First-principles data

[MS-B86bl] CaMgS2O8 (P-3m1, No. 164) (remark: doubtful): hole mass (harmonic mean over directions) = 2.788 m_e
[r²SCAN] CsRbMg3SiAs4 (P2, No. 3): hole mass (harmonic mean over directions) = 0.938 m_e, highest zone-centre vibration of the computed cell = 378.7 cm⁻¹, energy of mixing from Rb2Mg3SiAs4 and Cs2Mg3SiAs4 in the C222 structure = 1.242 meV/atom
[MGGAC] ordered Pb2ZnS1.5Se1.5 (P3m1, No. 156): hole mass (harmonic mean over directions) = 0.787 m_e
[WC] Sc2AlN3 (C2/m, No. 12) (remark: doubtful: the gap is so narrow that the bands may be inverted): hole mass (harmonic mean over directions) = 0.408 m_e
[rev-vdW-DF2] AuPS2 (Cm, No. 8): hole mass (harmonic mean over directions) = 0.812 m_e
[vdW-DF3-opt2] KTlHfF6 (P312, No. 149) (remark: doubtful): hole mass (harmonic mean over directions) = 5.045 m_e
[DFT-LDA] Li2GaAlO4 (I-4) (remark: doubtful): hole mass (harmonic mean over directions) = 3.325 m_e
[MVS] AlB2AsPSb (Cm, No. 8): hole mass (harmonic mean over directions) = 0.284 m_e
[r²SCAN] KBaBi (F-43m, No. 216) (remark: doubtful): hole mass (harmonic mean over directions) = 1.116 m_e
[PBEsol+D3(BJ)] BeCuP (F-43m): hole mass (harmonic mean over directions) = 0.264 m_e, shear modulus (Hill average) = 49.53 GPa, Young's modulus (Hill average) = 132.8 GPa, elastic constant C11 = 194.0 GPa, elastic constant C12 = 110.8 GPa
[GAM] Na2Li3InO4 (C2, No. 5): hole mass (harmonic mean over directions) = 1.731 m_e
[r²SCAN] ordered In0.4Ga0.6P (R3m, No. 160): hole mass (harmonic mean over directions) = 0.253 m_e